Relaxed structures from a DFT study of a Si vacancy near the interface of SiO2 on Si0.75Ge0.25(110) strained to Si

They can include metastable forms and reference structures, such as a clean host or a free molecule. Learned potentials proposed many of the starting structures, and made any amorphous part.

A periodic cell (Ge48H12O146Si255, charge -2), relaxed in HSE06:
461
Lattice="10.8886 11.5491 0 -10.8886 11.5491 0 -0.1192 0.8476 31.2664" pbc="T T T"
Si 1.52 4.098 0.567
Si -2.908 6.09 0.646
Si 1.518 15.646 0.559
Si -2.91 17.637 0.648
Si 2.875 6.041 0.705
Si 1.482 7.906 0.685
Si -8.148 9.885 0.738
Si -9.378 11.875 0.653
Si 1.511 11.873 0.659
Si -2.939 13.722 0.667
Si 7.95 13.724 0.663
Si 2.87 17.593 0.689
Si 1.474 19.456 0.674
Si -2.816 9.946 0.824
Si 2.746 9.887 0.752
Si 8.076 9.947 0.816
Si -7.975 13.758 0.804
Si 2.914 13.759 0.8
Si -4.171 8.041 0.859
Si 6.72 8.042 0.864
Si -4.249 11.78 0.879
Si 6.641 11.781 0.873
Si -4.189 15.693 0.865
Si 6.7 15.695 0.86
Si 0.012 0.312 2.524
Si -1.378 2.215 2.482
Si 0.032 4.132 2.477
Si -1.382 6.033 2.483
Si 0.016 11.855 2.535
Si -1.378 13.754 2.484
Si 0.028 15.676 2.466
Si -1.385 17.577 2.474
Ge 0.03 7.958 2.599
Si -1.339 9.93 2.633
Ge 0.022 19.507 2.586
Si -1.34 21.483 2.621
Si 4.043 6.049 2.74
Si -6.886 9.91 2.721
Si 4.008 9.912 2.736
Si 4.037 17.6 2.723
Ge -5.482 7.998 2.815
Ge 5.409 7.999 2.821
Si -5.528 11.801 2.807
Si 5.366 11.807 2.805
Si -6.824 13.736 2.811
Si 4.065 13.737 2.807
Ge -5.465 15.676 2.84
Ge 5.421 15.683 2.835
Si 1.302 4.173 4.511
Si -2.667 6.053 4.518
Si -2.708 13.739 4.492
Si 8.183 13.759 4.491
Si 1.296 15.712 4.495
Si -2.675 17.595 4.499
Si 2.69 6.053 4.636
Si 1.321 7.948 4.638
Ge -2.684 9.907 4.624
Ge 8.197 9.913 4.602
Si -9.639 11.829 4.553
Si -4.09 11.839 4.639
Si 1.253 11.818 4.569
Si 6.804 11.853 4.636
Si 2.676 17.601 4.611
Si 1.308 19.497 4.624
Si -4.05 7.949 4.693
Si 6.843 7.948 4.696
Ge -8.236 9.907 4.656
Ge 2.668 9.907 4.68
Ge -8.264 13.757 4.662
Ge 2.625 13.753 4.659
Si -4.012 15.677 4.688
Si 6.874 15.691 4.684
Si -0.026 0.252 6.513
Ge -1.392 2.192 6.505
Ge 0.025 4.176 6.536
Si -1.365 6.101 6.487
Si 4.109 6.05 6.536
Si 0.001 11.78 6.548
Ge -1.397 13.704 6.505
Ge -0.013 15.702 6.494
Si -1.382 17.636 6.459
Si 4.081 17.598 6.516
Si -5.451 7.975 6.585
Si 0.014 7.982 6.586
Si 5.464 7.972 6.603
Si -6.804 9.9 6.584
Si -1.349 9.885 6.603
Si 4.116 9.897 6.601
Si -5.423 11.805 6.577
Si 5.477 11.816 6.578
Ge -6.805 13.757 6.612
Ge 4.086 13.761 6.606
Si -5.402 15.692 6.58
Si 5.476 15.704 6.57
Si -0.025 19.532 6.552
Si -1.361 21.452 6.569
Ge -2.752 6.07 8.436
Ge -2.736 17.614 8.416
Si 1.405 4.151 8.525
Si -4.134 8.011 8.536
Si 1.398 8 8.509
Si -8.167 9.87 8.51
Si -2.73 9.898 8.51
Si 8.167 9.904 8.472
Ge -9.567 11.81 8.493
Si -4.087 11.813 8.501
Ge 1.407 11.782 8.51
Si 6.805 11.821 8.506
Si -2.754 13.737 8.481
Si 8.135 13.748 8.478
Si -8.194 13.761 8.547
Si 2.694 13.784 8.536
Si -4.098 15.656 8.512
Si 1.319 15.663 8.488
Si 6.783 15.66 8.502
Ge 2.7 17.61 8.478
Si 1.306 19.551 8.496
Ge 2.84 6.096 8.571
Si 6.785 8.012 8.552
Si 2.842 9.842 8.585
Si -1.385 2.195 10.397
Si 0.017 4.092 10.421
Ge -1.319 6.069 10.405
Si 0.055 8.023 10.447
Si -1.354 9.893 10.42
Ge -5.491 11.813 10.447
Si 10.796 11.778 10.447
Si -1.383 13.722 10.399
Si -0.043 15.652 10.406
Si 4.064 17.644 10.431
Si -0.059 19.564 10.425
Si 4.295 6.21 10.525
Si -5.467 7.991 10.481
Si 4.215 9.775 10.546
Si -6.867 9.863 10.472
Si -0.009 11.809 10.451
Ge 5.394 11.847 10.452
Si -6.883 13.754 10.467
Si 3.995 13.769 10.462
Ge -5.461 15.664 10.482
Ge 5.408 15.685 10.457
Ge -1.429 17.601 10.466
Si -1.489 21.426 10.462
Si 5.888 8.039 10.739
Si 1.371 4.135 12.345
Ge 7.717 9.642 12.255
Si -9.581 11.796 12.342
Si -2.755 13.726 12.314
Si 8.129 13.74 12.308
Si 1.286 15.653 12.34
Ge 2.639 17.625 12.34
Ge -3.127 17.837 12.273
Ge -2.751 6.053 12.378
Ge 2.773 6.091 12.367
Si -4.145 7.99 12.43
Si 1.367 8.025 12.407
Si -8.216 9.892 12.405
Ge -2.723 9.893 12.383
Si 2.795 9.886 12.436
Si -4.111 11.827 12.396
Si 1.392 11.775 12.357
Si 6.769 11.837 12.397
Si -8.229 13.724 12.386
Si 2.661 13.748 12.39
Si -4.071 15.638 12.411
Si 6.781 15.641 12.402
Si 1.252 19.574 12.383
Ge -1.359 2.22 14.221
Si 5.705 8.089 14.244
Ge -1.359 13.754 14.231
Si -0.089 15.762 14.239
Si -1.545 17.652 14.151
Si -1.621 21.329 14.216
Si 0.03 4.158 14.274
Si -1.341 6.069 14.291
Ge 4.229 6.175 14.329
Si 0.002 7.98 14.337
Si -5.486 11.826 14.306
Ge 0.036 11.774 14.334
Si 5.397 11.83 14.309
Si -6.842 13.728 14.282
Si 4.042 13.724 14.292
Si -5.473 15.63 14.298
Si 5.406 15.626 14.306
Ge 4.077 17.62 14.313
Si -0.145 19.517 14.286
Ge -0.106 23.245 14.271
Si -5.481 8.038 14.378
Si 4.127 9.845 14.404
Si -6.879 9.921 14.367
Si -1.387 9.856 14.363
Si 1.481 4.119 16.124
Si 1.394 15.672 16.092
Ge -2.852 17.631 16.15
Si 2.781 6.047 16.229
Ge -2.813 6.06 16.17
Si -2.814 9.905 16.236
Si 8.035 9.882 16.223
Si -4.137 11.822 16.228
Si 6.745 11.824 16.233
Si -8.159 13.69 16.208
Ge -2.694 13.743 16.246
Si 2.737 13.747 16.226
Ge 8.194 13.741 16.235
Si -4.158 15.639 16.23
Si 6.741 15.642 16.224
Si 2.679 17.595 16.234
Ge 1.335 7.973 16.348
Si -8.233 9.912 16.332
Si -9.607 11.82 16.258
Si 1.366 11.841 16.323
Ge 1.227 19.52 16.294
Si -4.207 8.02 16.369
Si 6.62 8.023 16.402
Si 2.741 9.926 16.352
Si 0.193 4.203 18.032
Si -1.37 5.945 18.024
Si 0.167 15.757 18.035
Si -1.407 17.481 18
Si -1.223 2.336 18.133
Si -1.483 9.98 18.144
Si -1.509 21.531 18.121
Si 4.037 5.98 18.196
Si -0.227 7.981 18.217
Si -5.463 11.783 18.167
Si -0.034 11.819 18.235
Si 5.433 11.798 18.187
Si -6.806 13.712 18.153
Si 4.097 13.74 18.165
Si -1.225 13.876 18.152
Si -5.459 15.636 18.189
Si 5.439 15.657 18.179
Si 4.014 17.53 18.162
Si -0.272 19.523 18.21
Si -0.055 23.361 18.215
Si -5.631 7.943 18.334
Si -6.928 9.97 18.331
Si 5.275 7.939 18.383
Si 3.989 9.969 18.374
O -2.28 5.507 19.336
H -7.713 13.695 19.339
O -2.336 17.036 19.299
H 3.191 13.75 19.352
O -2.246 14.29 19.383
O 8.642 14.31 19.36
O 1.019 4.337 19.472
O -2.371 10.129 19.535
O 8.491 10.136 19.513
O -4.503 11.706 19.509
O 6.39 11.75 19.535
O 6.388 15.662 19.538
O 1.034 15.899 19.451
O 3.124 17.498 19.547
O 3.113 5.932 19.559
O -10.045 11.599 19.583
O 0.832 11.595 19.621
O -4.521 15.594 19.558
O -7.781 10.28 19.725
O -4.834 7.684 19.78
O 6.061 7.66 19.832
O 3.114 10.302 19.752
Si -2.927 4.131 19.892
Si -2.945 15.66 19.892
Si 1.895 5.328 20.409
Si -3.487 10.864 20.43
Si 7.401 10.876 20.433
Si 1.904 16.887 20.394
Si 0.275 7.928 20.493
Si -9.139 10.659 20.537
Si 0.266 19.478 20.477
Si 1.755 10.658 20.563
O 1.016 6.558 20.975
O 1.068 9.258 20.977
O 1.023 18.116 20.96
O 1.051 20.816 20.954
H -1.039 7.955 21.164
H -1.043 19.497 21.158
Si -4.792 8.195 21.303
Si 6.096 8.208 21.335
O -4.236 9.711 21.285
O 6.653 9.724 21.292
O -2.647 4.13 21.462
O -2.845 11.906 21.488
O 8.066 11.9 21.496
O -2.645 15.699 21.459
O 2.455 4.509 21.678
O 2.465 16.066 21.661
O -8.956 11.466 21.922
O -6.263 8.233 21.998
O 4.624 8.261 22.025
O 1.931 11.459 21.952
O -3.917 7.223 22.284
O -3.926 18.785 22.323
O -7.827 13.651 22.58
O 3.054 13.656 22.579
O -5.971 15.523 22.563
O 4.921 15.519 22.555
Si -7.565 15.237 22.728
Si 3.324 15.241 22.719
Si -2.192 4.6 22.912
Si -2.193 16.158 22.912
O -1.725 6.156 22.992
Si -3.214 12.384 22.982
Si 7.682 12.383 22.985
O -4.304 13.566 23.003
O 6.59 13.563 22.995
O -1.725 17.714 23.005
Si -8.839 12.522 23.132
Si 2.05 12.528 23.149
O -0.958 3.713 23.433
O -0.962 15.265 23.433
Si -2.798 7.275 23.471
Si -2.797 18.831 23.495
O 0.675 1.682 23.619
Si -6.439 8.347 23.6
Si 4.449 8.362 23.626
O -2.475 8.866 23.644
O 0.675 13.238 23.63
Si -4.829 14.971 23.581
Si 6.06 14.965 23.575
O -2.472 20.421 23.671
O -3.55 4.386 23.79
O -3.888 11.162 23.762
O 7.002 11.166 23.768
O -1.883 12.822 23.76
O 9.006 12.823 23.774
O -3.55 15.939 23.791
O -7.671 9.298 23.976
O 3.214 9.308 24.007
Si -0.704 2.292 24.164
O 4.105 6.89 24.226
O -5.063 8.917 24.248
Si -0.711 13.843 24.163
O 4.104 18.429 24.212
O 2.92 4.054 24.265
O 5.824 8.931 24.279
O 2.92 15.61 24.255
Si -3.66 9.715 24.392
Si 7.23 9.725 24.411
O -8.236 11.78 24.446
O 2.656 11.797 24.467
H 0.408 9.19 24.814
H 0.404 20.721 24.805
O 0.796 10.062 24.881
O 0.798 21.591 24.854
O -3.047 6.855 25.04
Si -8.497 10.27 24.969
Si 2.392 10.288 24.994
O -5.558 14.833 25.03
O 5.326 14.825 25.022
O -3.05 18.404 25.059
Si -7.002 15.356 25.547
Si 3.883 15.354 25.539
Si 3.604 18.255 25.744
O -0.78 2.548 25.772
Si 3.599 6.709 25.754
O -0.794 14.093 25.771
O 1.997 6.963 25.866
O -3.279 9.941 25.945
O 2.003 18.514 25.862
O 7.61 9.961 25.962
O -0.596 7.161 26.146
O -0.593 18.706 26.146
O -1.82 4.892 26.341
O 3.995 5.24 26.299
Si -2.078 6.486 26.287
O -1.819 16.44 26.348
O 3.998 16.787 26.291
Si -2.075 18.033 26.297
O -7.989 10.039 26.496
O 2.898 10.056 26.522
H -4.211 12.265 26.478
H 6.643 12.272 26.488
O -7.623 14.243 26.52
O 3.255 14.245 26.512
O -6.52 7.843 26.584
O 4.355 7.847 26.6
Si 0.811 18.597 26.948
Si -1.416 3.452 26.954
Si 0.806 7.05 26.952
Si -4.096 10.897 26.981
Si 6.781 10.908 26.996
Si -1.42 14.997 26.957
O -5.547 10.262 27.187
O 5.341 10.253 27.214
Si -6.796 9.277 27.281
Si 4.085 9.279 27.301
O -2.758 7.048 27.636
O -2.751 18.597 27.647
O -2.741 14.362 27.655
O 8.15 14.364 27.65
O -9.484 12.868 27.822
O 1.403 12.865 27.827
O 0.886 5.788 27.926
O 1.016 8.326 27.903
O 0.891 17.333 27.919
O 1.017 19.873 27.9
Si -8.215 13.85 27.956
Si 2.673 13.848 27.951
O -0.384 3.605 28.194
O -0.381 15.148 28.191
O -3.369 10.894 28.422
O 7.515 10.918 28.432
O -0.989 12.04 28.583
O 9.9 12.048 28.578
O 2.195 3.653 28.71
O -1.181 9.444 28.749
O 2.197 15.199 28.708
O -1.184 21.002 28.732
Si 0.81 4.475 28.835
O -7.009 8.895 28.842
O -7.113 13.07 28.848
O 3.781 13.071 28.838
Si 0.812 16.021 28.83
O -3.482 4.969 28.941
O 3.869 8.89 28.86
O -3.488 16.517 28.943
Si -3.453 6.566 29.007
Si -10.317 12.135 28.991
Si 0.571 12.132 28.997
Si -3.412 14.922 29.022
Si 7.48 14.923 29.018
Si -3.456 18.114 29.012
O -4.962 7.149 29.093
Si 0.382 9.197 29.088
Si -1.935 10.83 29.11
Si 8.955 10.838 29.105
O -4.933 14.413 29.111
O 5.958 14.418 29.107
O -4.964 18.699 29.097
Si 0.376 20.749 29.078
O 1.139 22.175 29.145
O 1.141 10.624 29.154
Si -6.113 7.998 29.858
Si 4.775 7.996 29.869
Si -6.07 13.639 29.941
Si 4.821 13.641 29.935
O -2.567 7.001 30.303
O -2.56 14.486 30.338
O 8.331 14.487 30.335
O -2.569 18.548 30.305
O 0.573 4.853 30.388
O -10.192 12.883 30.419
O 0.693 12.879 30.426
O 0.571 16.401 30.38
O 0.514 8.527 30.547
O 0.502 20.08 30.537
O 3.792 6.994 30.676
O -2.048 10.926 30.709
O 8.85 10.923 30.705
O 3.784 18.549 30.658
O -5.359 12.481 30.81
O 5.531 12.483 30.804
O -5.361 9.001 30.872
O 5.53 9.003 30.876
H -7.323 10.756 30.865
H 3.574 10.756 30.882
O -6.89 14.616 30.93
O 3.997 14.615 30.924
H -5.281 16.576 31.013
H 5.607 16.583 31.01

A periodic cell (Ge48H12O146Si255, charge -3, net moment 1 μB), relaxed in HSE06:
461
Lattice="10.8886 11.5491 0 -10.8886 11.5491 0 -0.1192 0.8476 31.2664" pbc="T T T"
Si 1.513 4.099 0.567
Si -2.916 6.088 0.648
Si 1.512 15.647 0.564
Si 2.867 6.043 0.701
Si 1.472 7.907 0.682
Si -8.154 9.886 0.742
Si 2.736 9.887 0.748
Si -9.385 11.876 0.657
Si 1.503 11.874 0.658
Si -2.946 13.724 0.669
Si 7.943 13.722 0.666
Si -2.916 17.638 0.651
Si 2.865 17.593 0.693
Si 1.468 19.456 0.678
Si -2.822 9.947 0.824
Si 8.07 9.947 0.821
Si -7.982 13.759 0.805
Si 2.907 13.758 0.803
Si -4.177 8.041 0.86
Si 6.712 8.043 0.86
Si -4.257 11.781 0.879
Si 6.633 11.779 0.877
Si -4.197 15.695 0.866
Si 6.692 15.694 0.863
Si 0.006 0.31 2.529
Si -1.386 2.212 2.483
Si 0.024 4.13 2.475
Si -1.391 6.031 2.482
Si 0.007 11.858 2.532
Si -1.387 13.758 2.485
Si 0.022 15.678 2.47
Si -1.392 17.578 2.481
Ge 0.021 7.958 2.596
Si -1.347 9.931 2.633
Ge 0.017 19.506 2.591
Si -1.347 21.482 2.629
Si 4.031 6.052 2.735
Si -6.894 9.911 2.725
Si 3.996 9.911 2.731
Si 4.029 17.6 2.727
Ge -5.49 7.998 2.814
Ge 5.4 8 2.812
Si -5.537 11.803 2.807
Si 5.355 11.804 2.806
Si -6.833 13.738 2.813
Si 4.055 13.736 2.811
Ge -5.476 15.681 2.841
Ge 5.411 15.681 2.837
Si 1.291 4.171 4.509
Si -2.678 6.05 4.515
Si -2.722 13.749 4.49
Si 8.17 13.751 4.49
Si 1.286 15.715 4.504
Si -2.68 17.599 4.511
Si 2.678 6.052 4.631
Si 1.31 7.949 4.635
Ge -2.695 9.909 4.622
Ge 8.192 9.909 4.613
Si -9.648 11.827 4.562
Si -4.098 11.844 4.638
Si 1.242 11.821 4.565
Si 6.794 11.845 4.638
Si 2.669 17.601 4.617
Si 1.3 19.497 4.633
Si -4.058 7.949 4.692
Si 6.831 7.949 4.689
Ge -8.242 9.907 4.662
Ge 2.656 9.909 4.674
Ge -8.272 13.756 4.668
Ge 2.616 13.755 4.665
Si -4.023 15.686 4.689
Si 6.866 15.686 4.685
Si -0.033 0.245 6.525
Ge -1.41 2.179 6.504
Ge 0.001 4.163 6.525
Si -1.378 6.097 6.483
Si 4.094 6.053 6.531
Si -0.025 11.794 6.536
Ge -1.415 13.718 6.503
Ge -0.023 15.71 6.507
Si -1.399 17.643 6.485
Si 4.079 17.596 6.52
Si -5.455 7.975 6.586
Si -0.006 7.982 6.579
Si 5.455 7.972 6.596
Si -6.805 9.903 6.588
Si -1.362 9.89 6.599
Si 4.101 9.895 6.595
Si -5.427 11.81 6.579
Si 5.472 11.808 6.583
Ge -6.807 13.764 6.615
Ge 4.084 13.755 6.61
Si -5.408 15.701 6.585
Si 5.471 15.7 6.573
Si -0.03 19.532 6.564
Si -1.376 21.446 6.594
Ge -2.759 6.066 8.437
Si 1.375 4.136 8.509
Ge 2.792 6.075 8.546
Si -4.136 8.011 8.536
Si 1.376 7.999 8.496
Si -8.165 9.872 8.514
Si -2.737 9.902 8.51
Si 8.153 9.887 8.505
Ge -9.562 11.815 8.501
Si -4.09 11.821 8.504
Ge 1.373 11.8 8.492
Si 6.799 11.807 8.514
Si -2.763 13.749 8.487
Si 8.127 13.736 8.484
Si 2.695 13.779 8.542
Si -4.105 15.67 8.521
Si 1.324 15.66 8.496
Si 6.78 15.652 8.505
Ge -2.751 17.634 8.454
Ge 2.701 17.609 8.482
Si 1.311 19.551 8.504
Si 6.733 8.015 8.566
Si 2.79 9.865 8.555
Si -8.192 13.767 8.552
Si -1.39 2.181 10.403
Si 0.006 4.08 10.42
Ge -1.323 6.064 10.406
Si 0.044 8.023 10.443
Si -1.359 9.897 10.419
Si -0.021 11.819 10.449
Si -1.387 13.735 10.404
Si -0.04 15.662 10.41
Si 4.07 17.64 10.435
Si -0.05 19.565 10.432
Si -0.092 23.315 10.449
Si 4.234 6.209 10.479
Si -5.466 7.992 10.483
Si 4.142 9.788 10.498
Si -6.862 9.867 10.476
Ge -5.491 11.823 10.451
Ge 5.399 11.818 10.467
Si 4.008 13.75 10.467
Si -6.869 13.776 10.473
Ge -5.454 15.697 10.498
Ge 5.408 15.676 10.462
Ge -1.427 17.606 10.505
Si -1.488 21.42 10.496
Si 5.736 8.048 10.701
Si 1.365 4.132 12.343
Ge 7.751 9.533 12.323
Si -9.572 11.799 12.346
Si 8.117 13.705 12.311
Si -2.765 13.757 12.315
Si 1.298 15.649 12.345
Ge 2.646 17.624 12.345
Ge -2.755 6.044 12.379
Ge 2.76 6.088 12.356
Si -4.14 7.988 12.43
Si 1.357 8.025 12.404
Si -8.209 9.893 12.41
Ge -2.726 9.898 12.383
Si 2.778 9.891 12.427
Si -4.103 11.842 12.397
Si 1.383 11.779 12.355
Si 6.804 11.765 12.399
Si -8.223 13.727 12.386
Si 2.669 13.743 12.391
Si 6.789 15.623 12.403
Si -4.032 15.706 12.416
Ge -3.075 17.932 12.355
Si 1.262 19.574 12.392
Ge -1.355 2.206 14.219
Si 5.701 8.101 14.198
Ge -1.355 13.765 14.229
Si -1.475 17.62 14.178
Si -1.565 21.346 14.24
Si 0.026 4.149 14.273
Si -1.34 6.064 14.29
Ge 4.231 6.183 14.314
Si -0.004 7.978 14.335
Si -5.478 11.833 14.305
Ge 0.03 11.781 14.333
Si 5.411 11.815 14.297
Si -6.826 13.74 14.279
Si 4.056 13.71 14.292
Si -5.457 15.645 14.285
Si 5.413 15.617 14.306
Si -0.042 15.747 14.269
Ge 4.09 17.615 14.314
Si -0.114 19.514 14.313
Ge -0.07 23.249 14.296
Si -5.474 8.037 14.378
Si 4.119 9.844 14.397
Si -6.866 9.926 14.368
Si -1.386 9.858 14.363
Si 1.486 4.119 16.119
Si 1.433 15.654 16.113
Si 2.785 6.048 16.216
Ge -2.809 6.056 16.171
Si -2.811 9.908 16.238
Si 8.06 9.879 16.228
Si -4.129 11.828 16.229
Si 6.754 11.811 16.227
Si -8.133 13.703 16.214
Si 2.764 13.729 16.236
Ge 8.2 13.731 16.236
Ge -2.689 13.752 16.245
Si 6.749 15.634 16.224
Si -4.148 15.651 16.224
Ge -2.828 17.634 16.152
Si 2.704 17.589 16.243
Ge 1.338 7.972 16.342
Si -8.208 9.918 16.341
Si 2.737 9.93 16.345
Si -9.572 11.834 16.273
Si 1.365 11.842 16.322
Ge 1.263 19.52 16.305
Si -4.199 8.019 16.368
Si 6.629 8.026 16.364
Si 0.2 4.2 18.026
Si -1.363 5.942 18.023
Si 0.18 15.756 18.037
Si -1.393 17.485 18.007
Si -1.211 2.331 18.132
Si -1.477 9.98 18.144
Si -1.492 21.528 18.128
Si 4.045 5.986 18.181
Si -0.222 7.98 18.212
Si -5.449 11.791 18.173
Si -0.032 11.823 18.233
Si 5.45 11.787 18.183
Si -6.783 13.725 18.159
Si 4.12 13.727 18.173
Si -1.22 13.88 18.151
Si -5.443 15.649 18.183
Si 5.453 15.65 18.183
Si 4.034 17.524 18.168
Si -0.248 19.524 18.211
Si -0.037 23.36 18.216
Si -5.62 7.943 18.336
Si -6.91 9.975 18.338
Si 5.291 7.942 18.36
Si 3.995 9.966 18.363
O -2.266 5.502 19.341
H -7.693 13.708 19.344
O -2.293 17.043 19.33
H 3.213 13.739 19.36
O -2.237 14.296 19.387
O 8.662 14.304 19.368
O 1.029 4.339 19.468
O -2.362 10.125 19.541
O 8.53 10.13 19.538
O -4.486 11.714 19.517
O 6.412 11.729 19.53
O 6.404 15.652 19.544
O 1.036 15.898 19.464
O 3.124 5.937 19.551
O -10.036 11.603 19.595
O 0.837 11.596 19.62
O -4.503 15.623 19.553
O 3.137 17.49 19.551
O -7.77 10.28 19.732
O 3.121 10.297 19.747
O -4.817 7.685 19.783
O 6.07 7.664 19.82
Si -2.911 4.124 19.893
Si -2.929 15.669 19.897
Si 1.907 5.332 20.398
Si -3.475 10.864 20.432
Si 7.421 10.865 20.436
Si 1.912 16.888 20.396
Si 0.283 7.928 20.486
Si -9.129 10.659 20.54
Si 0.279 19.479 20.478
Si 1.762 10.657 20.555
O 1.028 6.56 20.971
O 1.072 9.259 20.976
O 1.041 18.12 20.968
O 1.062 20.817 20.964
H -1.028 7.951 21.164
H -1.027 19.493 21.166
Si -4.783 8.198 21.303
Si 6.105 8.203 21.325
O -4.228 9.714 21.291
O 6.67 9.716 21.299
O -2.637 4.126 21.466
O -2.833 11.902 21.497
O 8.07 11.899 21.503
O -2.649 15.688 21.47
O 2.467 4.513 21.669
O 2.472 16.067 21.667
O -8.946 11.463 21.929
O 1.937 11.457 21.948
O -6.254 8.233 21.998
O 4.632 8.258 22.018
O -3.911 7.224 22.289
O -3.923 18.778 22.32
O -7.825 13.654 22.583
O 3.059 13.655 22.582
O -5.964 15.521 22.565
O 4.926 15.517 22.561
Si -7.56 15.24 22.723
Si 3.329 15.24 22.721
Si -2.185 4.596 22.915
Si -2.19 16.151 22.918
O -1.719 6.154 23
Si -3.209 12.381 22.987
Si 7.685 12.38 22.99
O -4.302 13.559 23.009
O 6.591 13.558 23.005
O -1.722 17.707 23.011
Si -8.833 12.522 23.135
Si 2.054 12.525 23.145
O -0.951 3.712 23.441
O -0.957 15.263 23.439
Si -2.794 7.272 23.475
Si -2.797 18.825 23.492
O 0.679 1.678 23.627
Si -6.435 8.346 23.599
Si 4.454 8.358 23.617
O 0.678 13.233 23.632
Si -4.826 14.966 23.585
Si 6.065 14.963 23.58
O -2.469 8.863 23.653
O -2.468 20.415 23.672
O -3.544 4.381 23.794
O -3.882 11.159 23.769
O 7.007 11.162 23.775
O -1.881 12.82 23.77
O 9.008 12.822 23.779
O -3.545 15.931 23.802
O -7.665 9.298 23.976
O 3.22 9.305 23.999
Si -0.701 2.289 24.169
O 4.104 6.888 24.22
Si -0.706 13.84 24.167
O 4.104 18.429 24.212
O 2.922 4.059 24.259
O -5.06 8.915 24.252
O 5.827 8.926 24.276
O 2.924 15.608 24.258
Si -3.656 9.712 24.397
Si 7.233 9.719 24.411
O -8.229 11.782 24.45
O 2.659 11.793 24.464
H 0.421 9.18 24.764
H 0.419 20.717 24.752
O 0.8 10.051 24.872
O 0.803 21.587 24.851
O -3.052 6.851 25.043
Si -8.492 10.271 24.967
Si 2.395 10.283 24.985
O -5.56 14.829 25.032
O 5.331 14.827 25.028
O -3.054 18.401 25.058
Si -7.005 15.356 25.544
Si 3.886 15.354 25.542
Si 3.597 6.709 25.748
Si 3.602 18.256 25.744
O -0.78 2.545 25.778
O -0.79 14.092 25.776
O 1.995 6.964 25.862
O 2.001 18.515 25.862
O -3.281 9.937 25.952
O 7.611 9.951 25.964
O -0.6 7.154 26.143
O -0.597 18.701 26.143
O -1.826 4.888 26.342
O 3.993 5.241 26.296
Si -2.083 6.482 26.288
O -1.825 16.437 26.348
O 3.997 16.788 26.293
Si -2.079 18.03 26.297
O -7.991 10.039 26.496
O 2.898 10.052 26.514
H -4.218 12.261 26.472
H 6.649 12.266 26.482
O -7.632 14.246 26.516
O 3.257 14.245 26.514
O -6.521 7.844 26.583
O 4.355 7.846 26.593
Si 0.803 7.05 26.947
Si 0.807 18.598 26.946
Si -1.421 3.449 26.958
Si -4.1 10.896 26.983
Si 6.783 10.903 26.994
Si -1.422 14.996 26.959
O -5.551 10.261 27.192
O 5.34 10.253 27.209
Si -6.799 9.276 27.282
Si 4.084 9.277 27.295
O -2.761 7.045 27.638
O -2.754 18.596 27.647
O -2.743 14.359 27.656
O 8.146 14.36 27.653
O -9.489 12.869 27.822
O 1.399 12.867 27.823
O 0.885 5.788 27.922
O 1.008 8.327 27.897
O 0.89 17.334 27.918
O 1.01 19.875 27.897
Si 2.669 13.848 27.952
Si -8.22 13.851 27.954
O -0.388 3.606 28.196
O -0.385 15.151 28.194
O -3.374 10.901 28.423
O 7.513 10.916 28.431
O -0.994 12.043 28.58
O 9.896 12.047 28.579
O 2.191 3.654 28.707
O -1.188 9.448 28.743
O 2.194 15.201 28.706
O -1.188 21.002 28.736
Si 0.807 4.477 28.835
O -7.015 8.891 28.842
O -7.116 13.071 28.842
O 3.775 13.069 28.839
Si 0.809 16.023 28.832
O -3.489 4.967 28.936
O 3.865 8.888 28.853
O -3.491 16.516 28.937
Si -3.46 6.563 29.008
Si -10.321 12.135 28.992
Si 0.567 12.134 28.993
Si -3.417 14.921 29.022
Si 7.473 14.921 29.019
Si -3.46 18.112 29.011
O -4.969 7.147 29.091
Si 0.375 9.198 29.083
O 1.135 10.625 29.145
Si -1.94 10.834 29.11
Si 8.95 10.838 29.11
O -4.939 14.415 29.108
O 5.95 14.416 29.106
O -4.97 18.694 29.091
Si 0.373 20.749 29.079
O 1.135 22.175 29.142
Si -6.118 7.996 29.86
Si 4.771 7.995 29.864
Si -6.075 13.64 29.94
Si 4.814 13.639 29.938
O -2.575 6.997 30.303
O -2.567 14.486 30.339
O 8.323 14.486 30.336
O -2.576 18.546 30.305
O 0.569 4.856 30.385
O -10.196 12.883 30.419
O 0.69 12.881 30.421
O 0.569 16.404 30.381
O 0.505 8.528 30.54
O 0.501 20.079 30.537
O 3.785 6.997 30.671
O -2.053 10.927 30.708
O 8.844 10.927 30.708
O 3.778 18.548 30.66
O -5.364 12.482 30.807
O 5.526 12.481 30.804
O -5.364 9.001 30.868
O 5.531 9.005 30.863
H -7.331 10.756 30.868
H 3.56 10.756 30.873
O -6.899 14.615 30.927
O 3.99 14.613 30.925
H -5.285 16.578 31.01
H 5.603 16.58 31.008
